{"formula": "RbNa2CuS2", "sg": "I4/mmm", "xc": "GW (G0W0 from r²SCAN)", "theoretical energy band gap [eV]": 3.63}
{"formula": "Mg₃ZnO₄", "sg": "C2/m", "case": "(010) in-plane biaxial strain of -1.6%", "xc": "mTASK", "theoretical energy band gap [eV]": 5.49}
{"formula": "Mg₂AuGaSe₄", "sg": "I4̄2m", "xc": "PET-OMat-S+D3(BJ) (machine-learned potential)", "remark": "without LO-TO splitting", "ω_max(Γ) [cm-1]": 292}
{"formula": "AlPSe₄", "sg": "I4̄", "xc": "DFT (PBEsol)", "directionally averaged long-wavelength refractive index": 2.703}